Calculated properties

In2GaTe3 (C2/m) was studied in LDA (remark: doubtful: it includes the strain energy of another functional's geometry), where its E_form equals -0.27 eV per atom.

Au substituting for Ir in Mg2IrAl3 (R-3m) (1 in 8) was studied in LDA, where its density of states within about 0.4 eV of the Fermi energy equals 0.370 states/eV per atom.

A (001)-oriented surface of La2NiS (Cmcm) (film thickness 6.2 Å) was studied in HISS (remark: doubtful), where its density of states within about 0.2 eV of the Fermi energy equals 0.339 states/eV per atom.

The (010) surface of Ta3W2C5 (Immm) (4.4 Å film) was studied in PET-OMAD-S (machine-learned potential), where its specific surface energy equals 1.47 J/m^2.

A neutral B-on-Co antisite defect in La2Rh3Co2B4 (Fmmm) (relative to the pure elements, supercell of 33 atoms) was studied in r2SCAN, where its defect formation enthalpy ΔHf equals 1.60 eV.

Within HSEsol, GaAl2In3P3Sb3 (Pmm2) (remark: doubtful: it includes the strain energy of another functional's geometry) is found to have an energy relative to the composition-weighted average of GaAl5P3Sb3 and GaIn5P3Sb3 in their Pmm2 forms of 2.646 meV atom⁻¹.

La3PtCu (C2/m) was studied in PET-MAD-S 1.6 (machine-learned potential) (remark: without LO-TO splitting), where its highest-frequency Γ mode without LO–TO splitting equals 180 cm-1.

Within HSE06, Ca4MgTe4S (Immm) (remark: doubtful: it includes the strain energy of another functional's geometry) is found to have an E_form of -1.71 eV per atom.

Within r2SCAN, Mn replacing Mg (next to 4 Ir, 4 Li and 6 Mg) in Li2MgIr (P-43m) (on 1 of 8 sublattice sites) is found to have a lattice parameter a of 6.143 Å, an average distance from the impurity site to the 14 nearest atoms of 2.868 Å and a change in cell volume per atom of -0.511 %.

Within PBEsol, Au replacing Si (next to 6 Co and 3 Ti) in TiCoSi (P-62m) (on 1 of 9 sublattice sites) is found to have a lattice parameter a of 5.942 Å, a cell parameter along the c axis of 3.778 Å, an average distance from the impurity site to the 9 nearest atoms of 2.531 Å and a change in cell volume per atom of 2.161 %.

Within HSE06, a (100) film of Ag4Zn5 (about 8 Å thick ({110} on the underlying cubic axes)) is found to have a theoretical energy band gap of 0.00 eV.

Within SevenNet-0 (machine-learned potential), Sn replacing Fe in L21 MnFe2Si (on 1 of 16 sublattice sites) is found to have a substitution energy E_sub of 3.11 eV.